Formula & System & Theory & Remark & Result \\
\hline
reaction Al(CH3CH(CH2)CH3)3* → Al(CH3CH(CH2)CH3)2* + CH3CH(CH2)CH3* on Al/Ni-terminated NiAl(110) precovered with 1.2 iPr-dad per nm² & 1.64 nm² cell, iPr-dad: 1,4-diisopropyl-1,4-diazabutadiene & harmonic transition-state theory on r2SCAN+rVV10//rev-vdW-DF2 & the same calculation in rev-vdW-DF2 missed its lab check on clean surfaces' barriers; may be too fast, as any rise to the separated fragments isn't counted & lg(k_fwd/s⁻¹) at 200 °C 8.9; lg(k_fwd/s⁻¹) at 300 °C 9.2; lg(k_fwd/s⁻¹) at 400 °C 9.4 \\
amorphous Ga-Zn-O with Ga:Zn = 2:1 & H atom (neighbours Ga at 1.62 Å (which has 4 O), Zn at 1.93 Å (4 O); nearest O at 2.43 and 2.44 Å) at an O vacancy holding two H (charge 0; as two H on metals; the missing O was bonded to 2 Ga and 2 Zn; nearest metals Ga at 2.2 Å, Ga at 2.4 Å, Zn at 2.5 Å, Zn at 2.6 Å and Ga at 3.6 Å) & LAK on r2SCAN geometries & such values missed their lab check, which had only other elements; a learned potential made the glass & ²H C_Q 0.069 MHz; quadrupolar asymmetry 0.24 \\
the reaction Al(CH3CH(CH2)CH3)(MeCp)* → Al(CH3CH(CH2)CH3)* + (MeCp)* on Al/Sc-terminated Al3Sc(111) & - & rev-vdW-DF2 & this method puts whole depositions too far uphill & surface reaction energy ΔE, each adsorbate in its own cell -0.89 eV \\
an N dangling bond (backed by three Ga) near the interface of HfO2 on GaN(0001) & 1.2 Å into the GaN from interface 2, the N face, (000-1), of GaN against HfO2, total charge 0, reaction: N• + H2 → N-H + H & r2SCAN+rVV10 & one path at one site in one model; the released atom ends up bonded, not free; the products have a lower arrangement; not checked against measurements & reverse reaction barrier 2.24 eV; ΔE = E_final − E_initial -2.00 eV \\
Si(110) slab with H atoms on the remaining surface sites & band of the symmetric C-H stretch of CH3 bonded to Ge (one mode per cell) at the reacting site before the step CH3* + H* → CH4(g) (at two bonded surface atoms (Ge-CH3 and Ge-H)), slab model with a cell area of 1.3 nm² & PBEsol & - & harmonic vibrational frequency 2965 cm-1 \\
amorphous In-Ga-Zn oxide (In:Ga:Zn = 1:4:1) & Zn atom (bonded to 4 O; to 5 O without the defect; 2.07 Å from the defect) at an O vacancy holding two H (charge 0; as two H on metals; the missing O was bonded to 1 In, 1 Ga and 1 Zn; nearest metals Ga at 1.7 Å, Zn at 2.1 Å, In at 2.3 Å, Ga at 3.3 Å and Ga at 3.7 Å) & r2SCAN & such values missed their lab check; a learned potential made the glass; the sign means little, as η is near 1 & C_Q(⁶⁷Zn) -7.7 MHz; quadrupolar asymmetry 0.99 \\
non-crystalline In–Ga–Zn oxide with [In]:[Ga]:[Zn] = 1:1:2 & O atom (bonded to 2 In and 2 Zn; 3.26 Å from the defect) at an O vacancy (charge 0; the missing O was bonded to 2 In and 1 Ga; nearest metals Ga at 1.5 Å, In at 1.7 Å, In at 2.2 Å, Ga at 3.3 Å and Ga at 3.5 Å) & r2SCAN & not checked against measurements; a learned potential made the glass; with the core hole its sign may differ & O 1s binding energy shift in the initial-state approximation, relative to the O mean in the pristine film 0.01 eV; initial-state ΔBE(O 1s) vs. the same atom without the defect 0.19 eV \\
diffusion of the pair of substitutional Ta and a vacancy on Si sites along the (211) twin boundary in C11b MoSi2 & - & RPBE & not checked against measurements & migration energy along [1-20] 3.23 eV; migration energy along [21-5] 3.62 eV; excess migration barrier over bulk for the easiest direction 2.08 eV \\
near-interfacial H_i defect in an a-La2O3/a-SiO2 stack & depth of 2.4 Å in amorphous SiO2 from interface 1, 1 O neighbor(s) in charge state +1, 1 Si neighbor(s) in charge state -1 & HISS & one site in one model; shallow levels aren't counted; includes a wider rearrangement of the stack & stable charge state at the a-La2O3 VBM 1 e; charge state of lowest formation energy at the conduction band minimum of amorphous La2O3 -1 e \\
non-crystalline In–Ga–Zn oxide with [In]:[Ga]:[Zn] = 1:1:4 & O atom (bonded to 2 Ga and 2 Zn at 1.91 to 2.10 Å), defect-free quenched configuration #6 & r2SCAN & such values missed their lab check; a learned potential made the glass & NQCC C_Q for ¹⁷O 1.64 MHz; quadrupolar asymmetry 0.38 \\
product complex of the gas-phase abstraction TaH3Cp2 + F → TaH2Cp2 + HF & 2S+1 = 2 & ωB97M-V//ωB97X-D3(BJ) & not checked against measurements; strong spin-orbit coupling is left out & H − H(separated reactants) at 298 K -340.0 kJ/mol \\
the gas-phase protolysis SiH2I2 + CH3SH → SiHI2SCH3 + H2 & - & ωB97X-D3(BJ) & - & Si–H bond distance (reacting bond, first reactant) 1.48 Å; Si–H Mayer bond order in the first reactant (reacting bond) 0.94; q_Hirshfeld(Si) in the first reactant 0.24 e; H–S bond length (reacting bond, second reactant) 1.34 Å; Mayer bond order of the reacting H-S bond in the second reactant 0.98 \\